According to the RPA on formation and cohesion (on r²SCAN's orbitals), SnInF3 in No. 8 (remark: from white Sn) has a formation energy by the RPA of -2.05 eV per atom. According to the RPA on formation and cohesion (on r²SCAN's orbitals), B3 beryllium selenide has a formation energy by the RPA of -1.04 eV per atom and a cohesive energy by the RPA of 3.82 eV per atom. In the lab, it shows a cohesive energy of 725 kJ/mol (heats of formation). According to the RPA on formation and cohesion (on r²SCAN's orbitals), L10 GaTi (remark: from hcp Ti) has a formation energy by the RPA of -0.50 eV per atom. At the the RPA on formation and cohesion (on r²SCAN's orbitals) level, InLi4F7 in No. 2 (remark: from fcc In) shows a formation energy by the RPA of -2.919 eV per atom. According to the RPA on formation and cohesion (on r²SCAN's orbitals), Ga2Co3 in No. 123 (remark: from ferromagnetic hcp Co) has a formation energy by the RPA of -0.17 eV per atom. According to the RPA on formation and cohesion (on r²SCAN's orbitals), C15b Cu5Zr (remark: from hcp Zr) has a formation energy by the RPA of -0.12 eV per atom. According to the RPA on formation and cohesion (on r²SCAN's orbitals), yttrium indate (YInO3) in No. 62 (remark: from fcc In) has a formation energy by the RPA of -2.85 eV per atom. At the the RPA on formation and cohesion (on r²SCAN's orbitals) level, ZrTiCr4 in P-3m1 (remark: from hcp Ti) shows a formation energy by the RPA of -0.06 eV per atom. At the the RPA on formation and cohesion (on r²SCAN's orbitals) level, Ce2Ru2Pb in Cmmm shows a formation energy by the RPA of -0.395 eV per atom. According to the RPA on formation and cohesion (on r²SCAN's orbitals), AlScTe3 in No. 40 has a formation energy by the RPA of -1.00 eV per atom and a cohesive energy by the RPA of 3.76 eV per atom. At the the RPA on formation and cohesion (on r²SCAN's orbitals) level, InCa2SbO6 in No. 146 (remark: from fcc In) shows a formation energy by the RPA of -2.43 eV per atom. According to the RPA on formation and cohesion (on r²SCAN's orbitals), Ir2Y2Ge in No. 71 has a formation energy by the RPA of -0.89 eV per atom and a cohesive energy by the RPA of 6.27 eV per atom.